Formula	Symmetry	Case	Theory	Remark	Result
Ba2MnNbO6	Fm-3m	spins ferromagnetic	AM05+SOC	-	DOS within ~0.4 eV of E_F 0.193 states/eV per atom; maximum local spin moment 3.583 Bohr magnetons; maximum absolute local orbital moment 0.014 Bohr magnetons
SrGeH6	R-3m, no. 166	-	GGA-PBEsol	-	average volume per atom 10.0 A^3/atom
Ca8Pd6CuAg	Fmm2	-4.5% biaxial strain in the (100) plane	r²SCAN	-	longest center-to-vertex distance in the Cu coordination polyhedron 2.491 angstrom; out-of-plane strain normal to (100) 5.422 %
Co2Pt	Cmcm	spins up-up-down-down	r²SCAN	-	maximum local spin moment 1.994 Bohr magnetons; energy relative to the state initialized with parallel spins 218.4 meV per Co atom
AlFe6Ge	P-6m2, no. 187	FM ordering	optB88-vdW	-	net magnetization 1.55 Bohr magnetons per atom
Al4CuLaGe2	R-3m, no. 166	-	GGA-PBEsol	-	softest optical mode frequency at q = 0 (negative if unstable) 64.93 cm⁻¹
AuO	P21/c, no. 14	-	TM	-	calculated bandgap energy 0.20 eV
Ni8As2P	C2/m, no. 12	(001)-plane biaxial strain: +0.8%	r²SCAN	-	calculated bandgap energy 0.00 eV
Cd3HgS4	Pmm2	-	HSE12s	-	calculated bandgap energy 1.71 eV
WCeO4	C2/c, no. 15	-	GGA-PBEsol	-	E_f -2.66 eV atom⁻¹
Al4InSb4As	I-4, no. 82	-	r²SCAN	-	elastic constant C13 41.54 GPa; elastic constant C33 86.59 GPa; elastic constant C44 41.21 GPa; VRH Poisson's ratio 0.260; empirically predicted hardness H_V 4.874 GPa; longitudinal acoustic velocity (polycrystalline average) 4.708 km/s
Al4NiY2Ge2	I4/mmm, no. 139	(110)-plane biaxial strain: -3.6%	PET-OMat-S (machine-learned potential)	-	average volume per atom 17.6 A^3/atom
Ga3Al3Ag8	Pm, no. 6	Pm chemical order, 42% hetero-pairs	PET-OMat-S (machine-learned potential)	-	E_f -0.03 eV atom⁻¹
SnCdK2I6	R3, no. 146	(0001)-plane biaxial strain: +1%	HSE	-	average volume per atom 43.5 A^3/atom
Sr2LiAgP2	Pmm2	-	GGA-PBEsol	without LO-TO splitting	maximum zone-center phonon frequency (no LO-TO splitting) 451 cm⁻¹
Cu3SbTe4	C2/m, no. 12	-	PET-MAD-S 1.6 (machine-learned potential)	-	softest optical mode frequency at q = 0 (negative if unstable) 24.37 cm⁻¹